| compound | space group | case | theory | mean distance from Si to 2 O neighbours (for the defect's Si) [Å] |
|---|---|---|---|---|
| monoclinic zirconia | P21/c, #14 | zirconium-site silicon complexed with oxygen-site chlorine (Si_{Zr}–Cl_{O}), charge state +1, 3-fold coordinated O site, C1 symmetry | HSE06 at r2SCAN's lattice | 1.739 |